Calculated properties

1. BaSrMgTeO6 (space group F-43m), (111) surface: band alignment (HSE06, as a correction to r²SCAN) (remark: from the mean of two faces 0.5 eV apart; about 2.2 eV less on a face of like energy) HSE06 conduction band offset relative to cubic SiC 3.58 eV